the decomposition of surface-bound CH2CHCCH to surface-bound CHCHCCH and hydrogen adatom on Ru(10-15) was studied in rev-vdW-DF2 (remark: this method missed its lab check), where its E_TS − E_IS, with the adsorbed reactant as initial state equals 0.49 eV and its transition-state energy relative to the gas-phase reactant equals -3.69 eV.
the reaction IrF5* → IrF4* + F* on Ir(211) was studied in rev-vdW-DF2 (remark: this method missed its lab check), where its E_TS − E_IS, with the adsorbed reactant as initial state equals 0.13 eV.